2H-tungsten disulfide, Mnᵢ by hybrid DFT (HSE06) -> d_min(Mn–S), q = 0 2.22 angstrom